Computed values

| Compound | Symmetry | System | Functional | Remark | Result |
|---|---|---|---|---|---|
| orthorhombic MnAu14Ge | No. 38 | neutral point defect V_Au (site 5 of 7), 32 atoms/cell | HSE06 hybrid DFT | doubtful | M_tot per cell 8.879 Bohr magnetons |
| orthorhombic ordered Rb0.5Li0.5AgBr2 | No. 23 | point defect Zn_Ag, on 1 of 8 sublattice sites | r²SCAN+D3(BJ)-ATM | - | M_tot per cell 1 Bohr magnetons; maximum local spin moment 0.223 Bohr magnetons |